Computed values

compound; system; functional; remark; result
amorphous SiO₂ after drying, with 1.4 free OH/nm² and exposed, strained Si centers; "surface Si atom (bonded to 4 O, and to N of the adsorbate; 1.4 Å below the adsorbate-free surface's top heavy atom) beside intact adsorbed HfCp(NMe2)3, coverage 0.69 per nm²"; r2SCAN+rVV10; "one small patch, and a learned potential made the glass; the surface is metastable, as it has a lower form; partly dissociated, with a bond stretched by over 18%"; "minimum bond distance r_min(Si–O) 1.68 Å; maximum Si–O bond length 1.99 Å; Si–N(ads) bond length 1.84 Å"
β-Si3N4(0001) with 6.0 NH2 and 6.0 NH per nm²; etch step (*N)2(*NH)SiBr + HF(g) → (*N)2SiBrF···*NH2 (HF adding across the Si-N back bond (to *NH)), 1.50 nm² cell; HSE06-D3(BJ)//r2SCAN+rVV10; "r2SCAN+rVV10 missed its lab check on barriers; a higher saddle may lie on the way"; "reaction barrier measured from the adsorbed initial state 1.56 eV; relative TS energy (separated reactants = 0) 0.94 eV"